Calculated properties

DFT (r2SCAN) run on low-density non-crystalline InGaZnO4 (mass density 5.24 g/cm³), O atom (bonded to 3 In and 1 Zn; 3.41 Å from the defect) at an O vacancy (charge 0; the missing O was bonded to 1 In, 1 Ga and 1 Zn; nearest metals Ga at 1.4 Å, Zn at 1.8 Å, In at 2.2 Å, Zn at 3.0 Å and In at 3.5 Å) (remark: such values missed their lab check; a learned potential made the glass) finished: ¹⁷O C_Q = 3.63 MHz, ηQ = 0.45